Computed values

Zn$_{2}$MgS$_{3}$ in I-4m2, #119 by MS0 => calculated minimum direct band gap 3.171 eV
BiAsSe$_{2}$Te in P2$_{1}$/m, #11, P = 3 GPa by HSE06+D3(BJ) => calculated minimum direct band gap 0.435 eV
PdRh$_{2}$Si$_{2}$ in P4/mbm, #127 by GGA-PBEsol => density of states within about 0.2 eV of the Fermi energy 0.390 states/eV per atom, arithmetic mean of the Voigt and Reuss shear moduli 78.33 GPa, VRH Young's modulus 211.5 GPa, elastic stiffness constant C$_{11}$ 328.0 GPa, elastic stiffness constant C$_{12}$ 215.8 GPa, elastic stiffness constant C$_{13}$ 156.4 GPa
1T-titanium disulphide, shear strain of +3.6% between the [1-100] and [11-20] directions by r2SCAN+D3(BJ) => mean NN distance 2.399 angstrom, shortest S nearest-neighbour distance 2.399 angstrom, longest S bond length in the first coordination shell 2.432 angstrom